N interstitial migration in fluorite calcium difluoride (path: the lowest for long-range travel, charge +1) was studied in r2SCAN (remark: the supercell may bias an open shell's anisotropy; not checked against measurements), where its slope of the migration barrier with tensile biaxial strain in the (001) plane equals 5 meV/%, its slope of the migration barrier with tensile strain under uniaxial stress along [110] (minimum over orientations) equals -20 meV/% and its slope of the migration barrier with tensile strain under uniaxial stress along [110] (maximum over orientations) equals 23 meV/%.
Within HSE06 on r2SCAN geometries, an O atom (bonded to 1 Ga and 2 Zn at 1.85 to 1.96 Å) in amorphous In-Ga-Zn oxide (In:Ga:Zn = 1:3:6) (defect-free, quenched sample 7) (remark: such values missed their lab check; a learned potential made the glass) is found to have a quadrupole coupling C_Q of ¹⁷O of 5.60 MHz.
In interstitial in a-HfO2 (averaged over the lowest-energy site in each cell) was studied in DD-PBE0 on r2SCAN geometries (remark: not checked against measurements; a learned potential made the glass), where its transition level above valence band (+3/+1) equals 3.52 eV.
Within PBEsol, diffusion of the pair of substitutional Cu and a vacancy on Ru sites along the Σ9 (221)[1-10] symmetric tilt grain boundary in CsCl-type RuAl (remark: not checked against measurements) is found to have a segregation energy from the same defect in bulk RuAl (negative if bound) of -0.85 eV.
Within DD-RSH-CAM + a hydrogenic model with r2SCAN's band mass, Hf on Bi's site in rhombohedral Bi2Te3 [R-3m] (remark: spin-orbit coupling matters here, and is left out; less sure for a partly filled d or f shell; this method missed its lab check) is found to have a transition level above valence band (+1/0) of 0.70 eV and a transition level below conduction band (+1/0) of 0.00 eV.
Within HSE06 on r2SCAN geometries, interstitial Cu at the P core of the 30° Shockley partial in BP [F-43m] (Burgers vector 1/6⟨112⟩, line along ⟨110⟩, glide plane (111), core structure: glide set, with its core atoms paired along the line, one defect per 12.8 Å of line) (remark: not checked against measurements; includes the potential of a charged line, which depends on the cell) is found to have a transition level above the bulk valence band (+1/-1, at the core) of 0.78 eV.
Within r2SCAN molecular dynamics, the recoil ejection of HfCl from the surface of chlorinated monoclinic HfO2(-111), with 2.3 terminal Cl and 6.9 bridging Cl per nm² (kick along the outward normal to the group HfCl as a whole, which has 5 Hf-O and 1 Hf-Cl bonds to the surface and whose Hf lies 2.30 Å below the highest atom, 1.31 nm² cell at 0 K, one trajectory after a recoil of 22.82 eV, the departing fragment being the kicked atoms with any ligands that hung on them, less any that have broken away) is found to have a magnetic moment within the departing fragment's atomic spheres (at 109.73 fs) of 0.00 μB, a magnetic moment within the departing fragment's atomic spheres (at 139.9 fs) of 0.00 μB, a magnetic moment within the departing fragment's atomic spheres (at 172.9 fs) of 0.00 μB, a magnetic moment within the departing fragment's atomic spheres (at 211.9 fs) of 0.00 μB, a magnetic moment within the departing fragment's atomic spheres (at 259.9 fs) of 0.00 μB and a magnetic moment within the departing fragment's atomic spheres (at 307.9 fs) of 0.04 μB.
An O atom (neighbours Ga at 1.83 Å (which has 4 O), Zn at 1.93 Å (5 O), In at 2.25 Å (6 O)) in amorphous 2:1:1 indium-gallium-zinc oxide (pristine, quenched model 8, 1 eV broadening, energies calibrated against the measured ZnO peak) was studied in r2SCAN with half a core hole (remark: such values missed their lab check; a learned potential made the glass), where its onset of the O K-edge absorption (where the cross-section reaches 0.25 Mb) equals 532.02 eV, its centroid of the O K-edge absorption (over 528 to 548 eV) equals 538.68 eV, its peak energy of the O K-edge absorption (1st of 2 peaks) equals 535.0 eV and its peak energy of the O K-edge absorption (2nd of 2 peaks) equals 542.0 eV.
Within ωB97M-V//ωB97X-D3(BJ), the THF-loss channel leading to LaCl3⁻ in gas-phase DEA to LaCl3·THF (thf: tetrahydrofuran) (remark: not checked against measurements) is found to have a thermochemical threshold energy at 0 K of 0.02 eV.
Within HSE06, Mg on Al's site next to Y on Al's site in wurtzite AlN [P63mc] (charge 0, spin 1/2, about Cs symmetry, nucleus: Mg with 4 N at 1.98 to 2.12 Å, part of the defect, 2.12 Å from the atom with the most spin) (remark: the isotropic part lacks core polarization) is found to have an isotropic ²⁵Mg hyperfine coupling a of 4.13 MHz and an axial ²⁵Mg hyperfine coupling b (A∥ = a + 2b) of -0.52 MHz.
the gas-phase abstraction Cu(P(CH3)3)Cp + O → Cu(P(CH2)(CH3)2)Cp + OH was studied in ωB97M-V//ωB97X-D3(BJ), where its Eckart tunneling factor at the highest transition state (100 °C) equals 1, its Eckart tunneling factor at the highest transition state (200 °C) equals 1, its Eckart tunneling factor at the highest transition state (300 °C) equals 1 and its Eckart tunneling factor at the highest transition state (400 °C) equals 1.
Ag [Fm-3m] (in tension along [111], other stresses relaxed) was studied in r2SCAN (remark: past the first instability in r2SCAN), where its transverse strain (perpendicular to the load and to [1-10], at 22.5% tensile strain) equals -3.4 %, its transverse strain (perpendicular to the load and to [1-10], at 23.8% tensile strain) equals -3.5 % and its transverse strain (perpendicular to the load and to [1-10], at 25% tensile strain) equals -3.6 %.
Within HSE06, Li on Mg's site next to Na on Mg's site in MgO [Fm-3m] (in its lowest form at each charge) (remark: the pair may not be bound; the supercell may bias an open shell's anisotropy; not checked against measurements) is found to have a transition level above the valence band top at a hydrostatic volume change of -1.5% (-1/-2) of 1.044 eV, a transition level above the valence band top at a hydrostatic volume change of +1.5% (-1/-2) of 1.003 eV, a transition level above the valence band top at -2% biaxial strain in the (001) plane in the most favourable orientation (-1/-2) of 1.007 eV, a transition level above the valence band top at +2% biaxial strain in the (001) plane in the most favourable orientation (-1/-2) of 0.963 eV, a transition level above the valence band top at -1% strain under uniaxial stress along [110] in the most favourable orientation (-1/-2) of 1.026 eV and a transition level above the valence band top at +1% strain under uniaxial stress along [110] in the most favourable orientation (-1/-2) of 0.984 eV.
The O–vacancy complex (O_N–V_N) in beta-trisilicon tetranitride (first N site 3-coordinate by Si, mean 1.73 Å, second N site 3-coordinate by Si, mean 1.74 Å, spin-only moments 0 μB (charge -2) and 1 μB (charge -3)) was studied in HSE06 (remark: such values missed their lab check), where its relaxation energy (charge -2, from the geometry of charge -3) equals 1.02 eV, its Huang Rhys factor (charge -2, from the geometry of charge -3) equals 26, its effective phonon energy (charge -2, along the -2/-3 configuration coordinate) equals 33 meV, its relaxation energy (charge -3, from the geometry of charge -2) equals 1.00 eV, its Huang Rhys factor (charge -3, from the geometry of charge -2) equals 24 and its effective phonon energy (charge -3, along the -2/-3 configuration coordinate) equals 36 meV.
Within transition-state theory on r2SCAN+rVV10, the ligand transfer F* + SOCl2 → Cl* + SOFCl, which hands Cl to a top Zr atom (originally bonded to 6 F) on ZrF4(100) in the β phase (1.54 nm^2 surface supercell) (remark: this method missed its lab check on barriers; a higher saddle may lie on the way; a lower path may exist) is found to have a log10 of the rate of crossing the barrier in s⁻¹ (from the gas at 1 Torr, per free site, 150 °C) of -2.1, a log10 of the rate of crossing the barrier in s⁻¹ (from the gas at 1 Torr, per free site, 250 °C) of -1.7, a log10 of the rate of crossing the barrier in s⁻¹ (from the gas at 1 Torr, per free site, 350 °C) of -1.3, a log10 of the rate constant of crossing the barrier in s⁻¹ (from the adsorbed state, 150 °C) of -1.4, a log10 of the rate constant of crossing the barrier in s⁻¹ (from the adsorbed state, 250 °C) of 1.4 and a log10 of the rate constant of crossing the barrier in s⁻¹ (from the adsorbed state, 350 °C) of 3.2.
The N–P complex (N_P–P_In) in indium monophosphide (charge 0, atom: In with 1 N at 2.12 Å and 3 P at 2.58 to 2.61 Å, 2.1 Å from the defect) was studied in r2SCAN, where its Bader charge of In (ground state) equals 1.00 e and its change in the Bader charge of In (from the perfect crystal) equals 0.18 e.
Within r2SCAN+rVV10//rev-vdW-DF2, the step RuCl4* + Si* → RuCl3* + SiCl* on Ru(0001) with a preadsorbed Si coverage of 11.8 nm⁻² (cell cross-section 1.02 nm^2) (remark: the same calculation in rev-vdW-DF2 missed its lab check on clean surfaces' barriers; the layer has a lower arrangement that the search missed; the barrier may be too high, as the path starts above the reactants' lowest state; the surface itself rearranges; a lower path, on which other bonds change too, may exist; only an estimate, as no saddle converged) is found to have an energy of the transition state less that on the clean surface, both relative to the gas of 1.73 eV.
Within r2SCAN molecular dynamics, the recoil ejection of WCl from the surface of Cl/W(110) at a coverage of 7.1 atoms/nm² (recoil of 12.68 eV along the outward normal given to the entire WCl group with the ligands it shares with neighbours, 10 W–W, 1 W–Cl and 2 Cl–W surface bonds, W 1.93 Å beneath the top atom, cell area 0.85 nm², 0 K, one trajectory) is found to have a rise of the WCl (at 16.15 fs) of 0.530 Å, a rise of the WCl (at 33.79 fs) of 1.05 Å, a rise of the WCl (at 53.72 fs) of 1.56 Å, a rise of the WCl (at 76.16 fs) of 2.06 Å, a rise of the WCl (at 101.92 fs) of 2.54 Å and a rise of the WCl (at 136.14 fs) of 3.05 Å.
Within DD-PBE0 on HSE06 geometries, the Ge–Si complex (Ge_La–Si_La) in A-lanthanum sesquioxide (charge +1, spin 1/2, about C1 symmetry, nucleus: Ge with 3 O at 1.80 to 1.87 Å, part of the defect and with the most spin) (remark: this charge is never the stable one; the isotropic part lacks core polarization) is found to have an isotropic ⁷³Ge hyperfine coupling a of -609 MHz and an axial ⁷³Ge hyperfine coupling b (A∥ = a + 2b) of -19.3 MHz.
the aqueous cleavage of the Si-N bond of SiF3-NHSi(NH2)3 (a cluster model of silicon nitride) by HF with H3O⁺ (3 further explicit waters, etchant at 1 mol/L, its parts already together, associative path) was studied in ωB97M-V/C-PCM//B3LYP-D4 (remark: this method missed its lab check; in ωB97M-V/SMD it lies below a neighboring minimum, so is no barrier from that side), where its Gibbs energy of the fourth transition state relative to the separated reactants (H transfer, 25 °C) equals -88.2 kJ/mol.
The band of the Si-H stretch of SiH bonded to three Mo (one mode per cell) at the reacting site after the step SiH4 → SiH3* + H* on clean Mo(110) surface (supercell cross-section 1.1 nm²) was studied in rev-vdW-DF2 (remark: such values missed their lab check in r2SCAN+rVV10; the product may have lower forms), where its harmonic wavenumber equals 2123 cm-1.
thermal atomic layer deposition of CoSi on the Co/Si-terminated (100) surface of CoSi by sequential exposure to Co(acac)3 and SiH4 (doses: 10 Pa for 2 s then 100 Pa for 10 s, with 5 s purges, acac: acetylacetonate) was studied in a mean-field microkinetic model on optB88-vdW//rev-vdW-DF2 (worse than guessing on published processes) (remark: this model missed its lab check; the model has no sink for the precursor's carbon, so any that stays limits growth; no growth of CoSi, with solid SiC favoured; that may be false, as this functional puts deposition too far uphill), where its net Co growth per cycle (400 °C) equals 0.0057 atoms/nm² and its net Si growth per cycle (400 °C) equals 0.011 atoms/nm².
A Zn atom (bonded to 4 O at 1.93 to 2.01 Å) in amorphous 1:3:2 indium-gallium-zinc oxide (quenched structure 6, no defects) was studied in HSE06 on r2SCAN geometries (remark: such values missed their lab check; a learned potential made the glass), where its quadrupole coupling C_Q of ⁶⁷Zn equals 13.4 MHz.
Within r2SCAN+rVV10, the reaction Si-O + H2S → Si-SH + H-O of one molecule with one Si-O bond in organosilicate glass (SiCOH) with CH3/Si = 1/3 (Si30C10O55H30 model) (pre-reaction complex at one 1.62 Å bond chosen for a low-energy transition state, attacked Si bonded to 4 O, leaving O bonded to 2 Si, Si–O–Si angle 122°) (remark: the glass is a bond-switching model) is found to have a distance from the attacked Si to the leaving O of 1.62 Å, a distance from the attacked Si to the molecule's S of 4.50 Å, a distance from the molecule's S to the transferred H of 1.34 Å and a distance from the leaving O to the transferred H of 4.56 Å.
Within r2SCAN on r2SCAN+rVV10 geometries, a free-standing (100) film of 6 cation layers cut from cubic (Fm-3m) ZrO2 (with 1 H2O taken up on each face per 26 Å² cell) (remark: not checked against measurements; the film left that phase as it relaxed, and what it became depends on the search) is found to have an excess energy per surface area (mean of both faces, relative to the crystal and free H2O at 0 K) of -0.014 J/m² and an energy relative to the bulk monoclinic (P21/c) phase and free H2O at 0 K of 163.9 meV per cation.
Within HSE06, the S–vacancy complex (S_O–V_Zn) in zinc monoxide (charge +1, spin 1/2, about C1 symmetry, nucleus: O with 1 S at 1.63 Å and 2 Zn at 2.09 to 2.14 Å, 1.63 Å from the atom with the most spin) is found to have a principal ¹⁷O hyperfine value (smallest in size) of 5.28 MHz, a principal ¹⁷O hyperfine value (middle in size) of 7.30 MHz, a principal ¹⁷O hyperfine value (largest in size) of -42.7 MHz and a core-polarization part of the isotropic ¹⁷O hyperfine coupling of 12.7 MHz.
Within r2SCAN + harmonic transition-state theory, an O vacancy near the amorphous Al2O3/β-Ga2O3(-201) interface (3.1 Å into the amorphous Al2O3 from interface 1, total charge +2, reaction: H in the O vacancy + H on a nearby anion → the vacancy + H2) (remark: one path at one site in one model; only H's modes are counted, with one too many at the saddle; no tunnelling; not checked against measurements) is found to have a kinetic isotope effect on the reverse rate, hydrogen over deuterium (at 125 °C) of 1.6 and a kinetic isotope effect on the reverse rate, hydrogen over deuterium (at 400 °C) of 1.4.
an MFM capacitor at V = 0 (film: Pca21 Hf0.5Zr0.5O2 (111), both electrodes: Ru (0001)) (6 cation planes thick, ordered alloy, hcp Ru strained to fit the film, abrupt single-domain model, polarization counted from cubic fluorite, with Pt in place of the metal of the electrode's first plane at its top interface, polarized away from the top interface, planes counted from the interface that the polarization points away from) was studied in r2SCAN+rVV10 (remark: not checked against measurements), where its out-of-plane polar cation-anion offset in cation plane 1 equals 0.12 Å, its out-of-plane polar cation-anion offset in cation plane 2 equals 0.16 Å, its out-of-plane polar cation-anion offset in cation plane 3 equals 0.16 Å, its out-of-plane polar cation-anion offset in cation plane 4 equals 0.16 Å, its out-of-plane polar cation-anion offset in cation plane 5 equals 0.16 Å and its out-of-plane polar cation-anion offset in cation plane 6 equals 0.20 Å.
Cleavage fracture on (10-11) planes in lithium metatantalate [R3c] (LiNbO3-type, non-planar (corrugated) cut, the two halves interlocking by 0.60 Å, O-terminated on both sides) was studied in r2SCAN (remark: this cut was chosen for its relaxed work, and a flat one may break fewer bonds), where its density of broken bonds equals 32.2 per nm².
Al(CH2CHCH2)I2 on Al-terminated NiAl(100) was studied in detailed balance with unit sticking on rev-vdW-DF2 (remark: this method missed its lab check on binding energies), where its log10 of the desorption rate constant in s⁻¹ (200 °C) equals -20.2, its log10 of the desorption rate constant in s⁻¹ (300 °C) equals -13.3 and its log10 of the desorption rate constant in s⁻¹ (400 °C) equals -8.4.
Within B3LYP-D4/C-PCM, the second intermediate for Si-N bond breaking in wet etching of silicon nitride by aqueous HF2⁻ (cluster model Si(NH2)3-NH2) (2 further explicit waters, etchant at 1 mol/L, associative path; at this point: adduct) is found to have a Si-N distance (bond to the leaving group) of 2.011 Å, a Si-F distance (new bond) of 1.729 Å and an angle between the new bond and the bond to the leaving group of 179 degrees.
An O atom (bonded to 1 Ga and 2 Zn; to 2 Ga and 2 Zn without the defect; 2.51 Å from the defect) at an O vacancy with one H 3.0 Å away (charge -1; as H on metal; the missing O was bonded to 2 Ga and 2 Zn; the metals nearest to the vacant site are Ga at 1.1 Å, Ga at 1.7 Å, Zn at 2.5 Å, Ga at 3.2 Å and Zn at 3.4 Å) in a-Ga-Zn-O (cation ratio Ga:Zn = 2:1) was studied in LAK on r2SCAN geometries (remark: such values missed their lab check; a learned potential made the glass; metals trap two of the electrons; includes a lasting rearrangement of the glass), where its quadrupole coupling C_Q of ¹⁷O equals 4.26 MHz.